Calculated properties

formula; space group; system; theory; remark; result
W2Mo2Se3Te5; P3m1; -1.5% biaxial strain in the (0001) plane; rev-vdW-DF2; doubtful; directionally averaged hole effective mass (harmonic mean) 3.557 mₑ
Bi1 C1 Zr6; R3̄; on the lattice of Zr6CSb; r²SCAN+SOC; -; computed E_gap 0.00 eV
Al2 Cu3 Nb1; P6₃/mmc; -; DFT (PBEsol); without LO-TO splitting; ω_max(Γ) 342 cm-1
Ag1 Co2 Ti1; P4/mmm; -; DFT-LDA; -; "average DOS within approximately ±0.2 eV of the Fermi level 0.825 states/eV per atom; mean Fermi velocity ⟨vF⟩ 2.018 10⁵ m/s; spin polarisation of the electronic states near the Fermi level -78.30 %; maximum local spin moment 0.554 Bohr magnetons"
In3Se; Imm2; -; MS1; -; "average DOS within approximately ±0.2 eV of the Fermi level 0.320 states/eV per atom; mean Fermi velocity ⟨vF⟩ 9.059 10⁵ m/s"
As4 Be1 Hg1 Sn2; I4̄; -; PET-MAD-S 1.6 (machine-learned potential); -; "Hill shear modulus 31.53 GPa; VRH-averaged elastic modulus E 80.50 GPa; elastic stiffness coefficient c11 86.90 GPa; elastic stiffness coefficient c12 45.56 GPa; elastic stiffness coefficient c13 46.44 GPa; elastic stiffness coefficient c33 89.58 GPa"
Au5 Na1 Zn1; I4̄m2; -; MACE-MPA-0 (machine-learned potential); -; V/N 19.2 A^3/atom
Cr1 Hf1 Ti1; Imma; -; DFT (PBEsol); -; V/N 16.0 A^3/atom